{"compound": "monoclinic hafnium oxide", "space_group": "P2_1/c", "system": "C_O–H_i pair, at the O site with 4 Hf neighbors (average distance 2.20 Å), spin moment 1 μB in the -2 charge state and 0 μB in the -3 charge state", "method": "HISS", "remark": "one charge is never the lowest (negative U); the pair isn't bound at some charges; such values missed their lab check", "Eem for electron capture at q = -2 (vertical, if radiative) [eV]": 1.66, "vertical excitation energy from the defect level to the CBM, initial charge state -3 [eV]": 3.75}
{"compound": "4H-silicon carbide", "system": "Pt_Si defect, Si(h) site, total magnetization 3 μ_B (q = -1) and 2 μ_B (q = -2)", "method": "r2SCAN", "remark": "such energies were too low in their lab check", "Eem for electron capture at q = -1 (vertical, if radiative) [eV]": 0.06, "vertical excitation energy from the defect level to the CBM, initial charge state -2 [eV]": 0.53, "Eem for hole capture at q = -2 (vertical, if radiative) [eV]": 2.08, "vertical photoionisation energy for hole release from charge state -1 [eV]": 2.55}
{"compound": "silicon", "system": "B_Si–v_Si pair, net magnetization 1 μB (q = 0), 2 μB (q = -1)", "method": "HSE06", "remark": "the spin is unsure; such energies were too low in their lab check", "Eem for electron capture at q = 0 (vertical, if radiative) [eV]": 0.13, "vertical excitation energy from the defect level to the CBM, initial charge state -1 [eV]": 0.59, "Eem for hole capture at q = -1 (vertical, if radiative) [eV]": 0.55, "vertical photoionisation energy for hole release from charge state 0 [eV]": 1.01}
{"compound": "low quartz (silica)", "system": "Au_Si defect, net magnetization 1 μB (q = 0), 0 μB (q = -1)", "method": "HISS", "remark": "such values missed their lab check", "Eem for electron capture at q = 0 (vertical, if radiative) [eV]": 5.28, "vertical excitation energy from the defect level to the CBM, initial charge state -1 [eV]": 7.40, "Eem for hole capture at q = -1 (vertical, if radiative) [eV]": 1.57, "vertical photoionisation energy for hole release from charge state 0 [eV]": 3.69}
{"compound": "β-silicon nitride", "space_group": "P6_3/m", "system": "H_i–O_i pair, total magnetic moment 1 μB for q = 0 and 0 μB for q = -1, metastable configuration at q = 0", "method": "DD-r²SCAN", "remark": "one charge is never the lowest (negative U); such values missed their lab check", "Eem for electron capture at q = 0 (vertical, if radiative) [eV]": 3.77, "vertical photoionisation energy for hole release from charge state 0 [eV]": 3.18}
{"compound": "gallium nitride", "system": "Pt_i defect, net magnetization 1 μB (q = +1), 0 μB (q = 0)", "method": "HISS", "remark": "such values missed their lab check", "Eem for electron capture at q = +1 (vertical, if radiative) [eV]": 1.60, "vertical excitation energy from the defect level to the CBM, initial charge state 0 [eV]": 3.19, "Eem for hole capture at q = 0 (vertical, if radiative) [eV]": 0.87, "vertical photoionisation energy for hole release from charge state +1 [eV]": 2.46}